formula  symmetry  system  functional  result
InTi4N3  P6_3/mmc, #194  -  HSE06  calculated band gap 0.0 eV
Sc4SbTe4  C2/m, #12  -2% [001] uniaxial strain  r2SCAN  density of electronic states g(E) within roughly 0.2 eV on either side of the Fermi level 0.321 states/eV per atom; E_strain 2.266 meV/atom; σ (uniaxial, tension positive) -1.321 GPa